r2SCAN predicts that Rb2Te2O7 (Pbam) has a ΔEf of -1.4 eV per atom. r2SCAN predicts that MgZnS2 (I-42d) has a ΔEf of -1.3 eV per atom.